Simulation summary

VASP (PBE, half hole) run on H–Si–CH2–Si–F dimers at +1% strain finished: Si 2p shift of the left atom = 0.44 eV, Si 2p shift of the right atom = 1.41 eV
r²SCAN ΔSCF with a full core hole run on Si–Si dimer bearing H3CO– on the left atom and –NH2 on the right finished: Si 2p shift of the left atom = 0.76 eV, Si 2p shift of the right atom = 0.52 eV
VASP (PBE, initial state) run on O-bridged dimer H2N–Si–O–Si(O)–OH (strain ε = +0.5%) finished: Si 2p shift of the left atom = 0.51 eV, Si 2p shift of the right atom = 0.87 eV
VASP (PBE, initial state) run on H2N–Si–O–Si(NH)–F dimers at +0.5% strain finished: Si 2p shift of the left atom = 0.62 eV, Si 2p shift of the right atom = 0.99 eV
r²SCAN ΔSCF with a full core hole run on dimerized surface of HO–Si–Si–H units strained by +1% finished: Si 2p shift of the left atom = 0.80 eV
Quantum ESPRESSO (PBE, equivalent core) run on Si(O)–Si dimer terminated by H3C (left) and Cl (right) at a strain of +1.5% finished: Si 2p shift of the left atom = 0.58 eV, Si 2p shift of the right atom = 0.59 eV
Quantum ESPRESSO (PBE, equivalent core) run on H2N–Si(O)–Si–NH2 surface dimer under +1% strain finished: Si 2p shift of the left atom = 1.01 eV, Si 2p shift of the right atom = 0.54 eV
VASP (PBE, initial state) run on surface with F–Si(O)(O)–Si–H dimers under −1% strain finished: Si 2p shift of the left atom = 1.71 eV, Si 2p shift of the right atom = -0.08 eV
Quantum ESPRESSO (PBE, equivalent core) run on O-bridged dimer HO–Si–O–Si(O)–OH (strain ε = −1%) finished: Si 2p shift of the left atom = 1.90 eV, Si 2p shift of the right atom = 2.40 eV
VASP (PBE, half hole) run on CH2-bridged dimer H–Si(O)(O)–CH2–Si–CH3 finished: Si 2p shift of the left atom = 2.70 eV, Si 2p shift of the right atom = 0.71 eV